With r²SCAN, we obtain for off-center O on the Cu site in Cu$_2$Al$_3$ (P-3m1) (remark: not checked against measurements; a lower pair with a displaced host atom isn't counted) a formation energy relative to that of O's most stable site (extreme Cu-rich limit, where a native defect costs no energy) of 0.16 eV. Calculations on PH3 adsorbed on bare ZrN(100) (coverage 0.73 per nm², intact) with r2SCAN+rVV10 (remark: the program warned about an electronic state) yield a deformation energy of the surface of 0.05 eV, a deformation energy of the adsorbate of 0.02 eV, an interaction energy of the deformed adsorbate and surface of -0.84 eV, a nonlocal dispersion term of the adsorption energy of -0.19 eV, a zero-point energy change on adsorption of 0.05 eV and a highest harmonic wavenumber of the adsorbate of 2372 cm-1. With r2SCAN+rVV10, we obtain for a surface O atom (bonded to H, and to C of the adsorbate; 1.3 Å above the adsorbate-free surface's top heavy atom) beside reacted CF2 (split into CHFO (with OH from the slab, on Zr) and F (on Zr)) on surface-hydroxylated m-ZrO$_2$(-111) (4.5 OH_br/nm²) (adsorbed at a surface density of 0.75 × 10¹⁴ per cm²) (remark: other products may be lower) a bond length O-H of 0.98 Å and a bond length O-C (to the adsorbate) of 1.28 Å. Calculations on an antiparallel bilayer of CdI2-type ZnBr2 on HfSe2 midway between AbC AcB and AbC BaC stacking (registry given bottom first, anions in caps, strained to a shared lattice constant a) with rev-vdW-DF2 (remark: not checked against measurements; sensitive to the choice of valence shells) yield an energy relative to AbC AcB stacking of 16.83 meV per unit cell and an interlayer spacing between the facing atomic planes of 3.285 Å. With TASK, we obtain for a regular Si atom (as a self-trapping site) near the interface of amorphous HfO2 on amorphous SiO2 (2.9 Å into the amorphous SiO2 from interface 1, at a site bonded to 4 O) (remark: one site in one model; one charge is only metastable; a nearby site is lower; not converged with the cell's size; the same calculation in HSE06 missed its lab check) a transition level above valence band of amorphous HfO2 (0/-2) of 5.88 eV and a transition level above valence band of amorphous HfO2 (-1/-2) of 5.79 eV. Calculations on the formation of [Pd(C$_2$O$_4$)$_2$]²⁻ from [Pd(C$_2$O$_4$)(H$_2$O)$_2$] and C$_2$O$_4$²⁻ with release of 2 H$_2$O in aqueous solution (ligand, in any protonation state: oxalate) with ωB97M-V/C-PCM//B3LYP-D4 with no outer waters (remark: the same calculation in ωB97M-V/SMD missed its lab check) yield a log10 of the binding constant at 25 °C of 22.7. Calculations on the reaction 5 TiCpCl3(g) + 31/2 Si2H6(g) → Ti5Si3(s) + 5 cyclo[CH(SiH3)CHCHCHCH](g) + 15/2 SiCl2(g) + 8 H2(g) + 31/2 SiH4(g) with CCSD(T) with measured sublimation enthalpies and rev-vdW-DF2's formation energy of the solid yield a reaction enthalpy at 298 K of 13.14 eV. With HSE06, we obtain for a substitutional Mg impurity at the Al site complexed with a substitutional Hf impurity at the Al site in 2H-AlN (charge +1, spin 1/2, about Cs symmetry, nucleus: Mg with 4 N at 1.99 to 2.18 Å, part of the defect, 2.18 Å from the atom with the most spin) (remark: the isotropic part lacks core polarization) an isotropic ²⁵Mg hyperfine coupling a of 7.78 MHz and an axial ²⁵Mg hyperfine coupling b (A∥ = a + 2b) of -2.21 MHz. Calculations on the reaction [Ga(H$_2$O)$_6$]³⁺ + C$_5$H$_8$NO$_2$⁻ ⇌ [Ga(C$_5$H$_8$NO$_2$)(H$_2$O)$_4$]²⁺ + 2 H$_2$O in aqueous solution (ligand, in any protonation state: L-prolinate) with PBE0-D3(BJ)/SMD//B3LYP-D4 with 12 explicit outer waters (remark: the same calculation in ωB97M-V/SMD missed its lab check; the method's mean absolute error on like measurements is 3.3 log units) yield a log10 of the binding constant at 25 °C of 12.3. With HSE06, we obtain for a substitutional Cl impurity at the As site in Al$_2$SbAs (P-4m2) (alloy with ordered site occupancies) a distance from the Cl atom to its nearest neighbour, Al (charge +2) of 2.42 Å, a displacement of the Cl atom from the lattice site (charge +2) of 0.40 Å, a distance from the Cl atom to its nearest neighbour, Al (charge 0) of 2.36 Å and a displacement of the Cl atom from the lattice site (charge 0) of 1.12 Å. Calculations on the reaction HI* → H* + I* on Rh(111) precovered with 1.9 (Cp) per nm² (slab cell with a surface area of 1.57 nm²) with harmonic transition-state theory on RPBE//rev-vdW-DF2 (remark: the saddle is mainly another motion than the bond's breaking; the reactant is unbound in this method, so this means little) yield a log10 of the forward rate constant in s⁻¹ (200 °C) of 12.1, a log10 of the forward rate constant in s⁻¹ (300 °C) of 12.2 and a log10 of the forward rate constant in s⁻¹ (400 °C) of 12.3. Calculations on a Si vacancy near the interface of Al2O3 on Si(001) (4.6 Å into the Si from interface 1, the upper (001) face of Si against Al2O3, at a site bonded to 4 Si) with r²SCAN (remark: one site in one model; a metastable level in HSE06; a nearby site is lower; a lower state of another sort isn't counted; includes a wider rearrangement of the stack; not converged with the cell's size; the same calculation in HSE06 missed its lab check) yield a transition level above valence band of Si (0/-1) of 0.73 eV. With binary-encounter-Bethe (BEB) theory on Hartree-Fock orbitals with an ωB97M-V threshold, we obtain for gaseous AlHCl (name: chlorohydridoaluminium) (remark: this method missed its lab check) a peak total electron-impact ionization cross section of 7.03 Å². With LAK on r2SCAN geometries, we obtain for an O atom (bonded to 2 In and 1 Ga; 3.50 Å from the defect) at interstitial H (charge +1; as a hydroxyl; nearest metals In at 2.5 Å, In at 2.5 Å, In at 2.7 Å, Zn at 3.0 Å and In at 3.3 Å) in amorphous In-Ga-Zn oxide (In:Ga:Zn = 2:1:2) (remark: such values missed their lab check; a learned potential made the glass) a quadrupole coupling C_Q of ¹⁷O of 5.66 MHz. Calculations on a surface W atom (bonded to 10 W, and to O of the adsorbate; 0.1 Å above the adsorbate-free surface's top heavy atom) beside intact adsorbed AlMe2(OiPr) on bare W(110) (coverage 0.88 per nm²) with r2SCAN on r2SCAN+rVV10 geometries (remark: at best metastable, as a reacted form is lower) yield a Bader charge of W (ground state) of 0.31 e and a Bader charge of W (with the core hole, counting its charge) of -0.28 e. With HSE06, we obtain for a substitutional Lu impurity at the Hf site complexed with a substitutional Lu impurity at the Hf site in monoclinic HfO$_2$ (charge -1, spin 1/2, about C1 symmetry, nucleus: O with 2 Hf at 2.00 to 2.12 Å and 1 Lu at 2.15 Å, 2.85 Å from the atom with the most spin) (remark: this charge is never the stable one) a net p spin on the atom (in its PAW sphere) of 0.032 electrons. Calculations on hexagonal AlN (P63mc) with Sn substituting for 6.25% of the Al atoms (3.0×10²¹ cm⁻³) (neutral dopants in a periodic supercell, undoped r2SCAN lattice parameters, without SOC) with TASK on r2SCAN geometries (remark: not checked against measurements; its carriers are neither clearly free nor bound) yield a magnetic moment per dopant of 0.98 μB, a magnetic moment on Sn of 0.20 μB and a magnetic moment on Sn's neighbors of 0.47 μB. Calculations on a P atom (in C4H12N2P; bonded to 2 N, and to O of the surface) of the adsorbed product of the step O-H* + P(NMe2)3 → O-P(NMe2)2* + HNMe2 on α-cristobalite SiO2(101) with 4.9 single silanols per nm² (coverage 0.61 per nm²) with HSE06 ΔSCF on r2SCAN+rVV10 geometries (remark: its lab check passed, but had no case like this; the product may have lower forms) yield a core-level P 2p3/2 binding energy (from the vacuum level of the adsorbate-free surface, calibrated to one measured line) of 137.92 eV. Calculations on the gas-phase reaction MoOCl4 + C6H5OH → Mo(OC6H5)(OH)Cl4 (second reactant: a molecular model of a phenolic hydroxyl; surface modeled: an oxidised carbon mask, or a resist) with r2SCAN-D4//ωB97X-D3(BJ) (remark: not checked against measurements) yield a reaction enthalpy at 298 K of -5.1 kJ/mol. Calculations on the band of the bend of OH bonded to Al (one mode per cell) on hydroxylated α-Al2O3(0001), with 5.1 terminal OH and 5.1 bridging OH per nm² (1.4 nm² cell) with rev-vdW-DF2 (remark: not checked against measurements) yield an infrared intensity (per cell, field normal to the surface) of 490 km/mol. Calculations on a cluster of 3 nickel atoms on the otherwise adsorbate-free (110) face of rutile TiO$_2$ (putative global minimum, unreacted with the surface) with rev-vdW-DF2 (remark: the same calculation in r2SCAN+rVV10 missed its lab check; the program warned about an electronic state; depends on the slab's thickness) yield a binding energy per atom against free atoms (positive if bound) of 3.11 eV. With r²SCAN, we obtain for a Ga atom (bonded to 4 O; to 5 O without the defect; 2.28 Å from the defect) at an O vacancy (charge +2; the missing O was bonded to 3 Ga; nearest metals Ga at 1.4 Å, Ga at 2.0 Å, Ga at 2.3 Å, Ga at 2.7 Å and Ga at 3.3 Å) in glassy Ga$_2$O$_3$ (remark: not checked against measurements; a learned potential made the glass; without the cell's charged background, about 0.2 eV higher per unit of positive charge; with the core hole its sign may differ) an initial-state Ga 1s binding-energy shift (relative to its element's mean in the defect-free film) of 0.02 eV and an initial-state Ga 1s binding-energy shift (relative to the same atom without the defect) of -0.02 eV. With RPBE on r2SCAN geometries, we obtain for dissolved Nb in RhAl (Pm-3m) (rich limits set by the pure elements or spontaneous vacancies, ignoring other compounds) (remark: the same calculation in r2SCAN missed its lab check) an equilibrium activation energy of diffusion by Al vacancies, from its most stable site (Rh-rich) of 2.61 eV and an equilibrium activation energy of diffusion by Al vacancies, from its most stable site (Al-rich) of 4.96 eV. With HSE06, we obtain for a single silicon vacancy near the boundary between SiO$_2$ and (110) Si$_{0.75}$Ge$_{0.25}$ epitaxially strained to Si (8.5 Å from interface 2 on the Si$_{0.75}$Ge$_{0.25}$ side, at a site with 1 Ge and 3 Si nearest neighbours) (remark: one site in one model) a net spin moment (charge state -1) of 1 μB, a shortest distance across the vacancy, Si-Ge (charge state -1) of 2.74 Å and a largest Hirshfeld spin of one atom, on Si (charge state -1) of 0.24 μB.